DFT results

YInWO6 (space group P42nm), holes
functional: r²SCAN + SOC
Seebeck coefficient α for a doping density of 1e+18/cm³ at 600 K: 694 μV/K
Seebeck coefficient α for a doping density of 1e+19/cm³ at 600 K: 496 μV/K
Seebeck coefficient α for a doping density of 1e+20/cm³ at 600 K: 300 μV/K
Seebeck coefficient α for a doping density of 1e+21/cm³ at 600 K: 124 μV/K

monoclinic FeAs4 (space group C2/m, no. 12), holes
functional: HSE06 + SOC
Seebeck coefficient α for a doping density of 1e+18/cm³ at 900 K: 207 μV/K
Seebeck coefficient α for a doping density of 1e+19/cm³ at 900 K: 353 μV/K
Seebeck coefficient α for a doping density of 1e+20/cm³ at 900 K: 183 μV/K
Seebeck coefficient α for a doping density of 1e+21/cm³ at 900 K: 58 μV/K

trigonal Ag3Mg2SbO6 (space group P3112, no. 151)
functional: r2SCAN meta-GGA
remark: signs depend on the cell's orientation
second-harmonic generation coefficient d22: 0.01 pm/V

Sr4V2O9 (space group P-3c1), holes
functional: HSE06 + SOC
remark: The holes are so heavy that they may hop rather than move in bands, which the calculation assumes
Seebeck coefficient α for a doping density of 1e+18/cm³ at 900 K: 875 μV/K
Seebeck coefficient α for a doping density of 1e+19/cm³ at 900 K: 677 μV/K
Seebeck coefficient α for a doping density of 1e+20/cm³ at 900 K: 478 μV/K
Seebeck coefficient α for a doping density of 1e+21/cm³ at 900 K: 277 μV/K